Calculated properties

Calculations on PbSi₅Ge₆ (#156) (-1% axial strain in the [0001] direction) with SevenNet-l3i5 (machine-learned potential) yield an E_strain of 0.572 meV atom⁻¹ and a longitudinal stress in uniaxial tension (+) or compression (−) of -0.770 GPa.